Computed values

## the aqueous cleavage of the Si-O bond of Si(OH)F2-OH by HF2⁻ with NH4⁺, 3 further explicit waters, etchant at 1 mol/L, its parts already together, associative path
PBE0-D3(BJ)/SMD//B3LYP-D4 results
remark: this method missed its lab check
effective activation Gibbs energy at 25 °C (maximum rise above the lowest preceding minimum, reactants included): 37.0 kJ/mol
log10 of the per-bond transition state theory rate in s⁻¹ at 25 °C with 1 M preformed etchant complex: 6.3

## boron arsenide (space group F4̄3m), interstitial Li at the coherent twin boundary on (111), rotation-type twin boundary, +1 charge state, with respect to its preferred bulk site on the energetically favored side of the polar interface
r2SCAN (VASP) results
remark: not checked against measurements; uncertain by about 0.005 eV from the potential step across the fault
relative defect energy ΔE at a site with 4 arsenic and 6 boron neighbours, 8.0 Å from the fault mid-plane on the anion-face side: 0.870 eV

## wurtzite AlN (space group P63mc), Se on N's site, charge 0, spin 1/2, about Cs symmetry, nucleus: Al with 4 N at 1.90 to 1.92 Å and 1 Al at 2.64 Å, 2.64 Å from the atom with the most spin, mean of 2 alike
hybrid DFT (HSE06) results
remark: the isotropic part lacks core polarization
isotropic ²⁷Al HFCC: 10.3 MHz
b(²⁷Al) = (A_∥ − A_iso)/2: 9.16 MHz

## MgF₂(110), ligand transfer F* + Ga(NMe2)3 → NMe2* + GaF(NMe2)2, which hands NMe2 to a top Mg atom (originally bonded to 5 F), periodic surface cell, 1.58 nm² in area
rev-vdW-DF2//r2SCAN+rVV10 results
remark: not checked against measurements
adsorption energy of the reactant in the initial state, negative when bound: -1.87 eV
reaction energy from the separated reactants to the separated products: 1.74 eV
energy of the adsorbed product state with respect to the separated reactants: -0.13 eV
ΔE_des of the gaseous product: 1.87 eV